ordered Pd₄Sn₀.₅Ge₀.₅ [C2/m]
functional: revTPSS
remark: doubtful: it includes the strain energy of another functional's geometry
E_mix (ref. Pd₄Sn and Pd₄Ge, both Cmmm): 19.77 meV atom⁻¹